{"compound": "amorphous Si3N4 film surface with NH2 and NH site densities of 4.3 and 4.3 nm⁻², respectively", "system": "reaction N-H* + SiMe3Cl → N-SiMe3* + HCl (SiMe3Cl = chlorotrimethylsilane), surface cell area 1.16 nm², p = 10 Pa", "method": "transition-state theory on rev-vdW-DF2//r²SCAN+rVV10", "remark": "not checked against measurements; its edge-sharing tetrahedra may be unusually reactive; one patch of a glass that a learned potential made; the adsorbed by-product has given its proton to another atom; the slab has a lower form", "Arrhenius activation energy of desorption of the gaseous product (250 °C) [eV]": 0.57, "log10 of the rate constant of desorption of the gaseous product in s⁻¹ (250 °C)": 10.5}
{"compound": "amorphous SiO2 with 4.1 OH per nm²", "system": "reaction O-H* + AlMe2(OiPr) → O-AlMe2* + iPrOH (AlMe2(OiPr) = isopropoxodimethylaluminium), 1.45 nm² cell, gas at 10 Pa", "method": "transition-state theory on HSE06-D3(BJ)//r²SCAN+rVV10", "remark": "not checked against measurements; an upper limit; one patch of a glass that a learned potential made; the slab has a lower form", "Arrhenius activation energy of desorption of the gaseous product (250 °C) [eV]": 0.78, "log10 of the rate constant of desorption of the gaseous product in s⁻¹ (250 °C)": 9.5}